DFT results

crystal & space group & system & theory & remark & result \\
\hline
GaAgMgCa(110) surface & F$\bar{4}$3m & 9.8 Å slab & HSEsol & doubtful & density of states within about 0.2 eV of the Fermi level 0.308 states/eV per atom \\
AuCuO$_2$(10$\bar{1}$0) surface & P6$_3$/mmc & 12.9 Å slab & r2SCAN meta-GGA & - & density of states within about 0.2 eV of the Fermi level 0.382 states/eV per atom; spin polarisation near the Fermi level -0.36 %; largest spin moment on one atom 0.907 μB \\
Sn$_3$HgSbP(010) surface & P2$_1$/m & 6.0 Å slab & GAM & - & density of states within about 0.2 eV of the Fermi level 0.242 states/eV per atom \\
AgAl & C2/m & (100) surface, 12.2 Å film & r2SCAN meta-GGA & - & density of states within about 0.2 eV of the Fermi level 0.362 states/eV per atom \\
Zr2Rh2Ag & P4/mbm & (100) surface, 3.7 Å film & r2SCAN meta-GGA & doubtful & density of states within about 0.2 eV of the Fermi level 0.702 states/eV per atom \\
Ba2AgO4 & I4/mmm & (001) surface, 12.9 Å film & MS-PBEl & - & density of states within about 0.2 eV of the Fermi level 0.118 states/eV per atom \\
CoLa$_3$(001) surface & Pnma & 9.7 Å slab & HSE06 hybrid DFT & - & density of states within about 0.2 eV of the Fermi level 1.052 states/eV per atom \\
Hf$_4$C$_2$AsSe & P$\bar{6}$m2 & - & v2-sregTM & - & density of states within about 0.2 eV of the Fermi level 0.326 states/eV per atom \\
CuZrHfSi$_4$(001) surface & Cmcm & 9.1 Å slab & DFT (PBEsol) & - & density of states within about 0.2 eV of the Fermi level 0.472 states/eV per atom \\
ZnAgAu$_2$(10$\bar{1}$0) surface & R$\bar{3}$m & 8.4 Å slab & vdW-DF-cx & doubtful: the cells may differ in a second way, such as a distortion that only some of them made, so their differences needn't come from the stated change & density of states within about 0.2 eV of the Fermi level 0.273 states/eV per atom \\
Nb$_4$GeC$_2$Sb & P$\bar{6}$m2 & - & DFT (PBEsol) & - & density of states within about 0.2 eV of the Fermi level 0.518 states/eV per atom; shear modulus (Hill average) 92.36 GPa; Young's modulus (Hill average) 239.3 GPa; elastic constant C11 290.6 GPa; elastic constant C12 128.8 GPa; elastic constant C13 159.1 GPa \\
BaNiZnAs2 & I-4m2 & (100) surface, 8.2 Å film & DFT (PBEsol) & - & density of states within about 0.2 eV of the Fermi level 0.518 states/eV per atom \\